Calculations on self-trapped holes (a peroxide at charge +2) in amorphous Ga-Zn oxide (Ga:Zn = 1:2) with HISS (remark: a learned potential made the glass; not checked against measurements, and a related check on crystals missed) yield a s.d. of the (+2/0) transition energy level across sites at the valence band maximum (VBM) of 0.31 eV and a SD of ε(+2/0) − E_VBM over sites at the valence band top of 0.31 eV.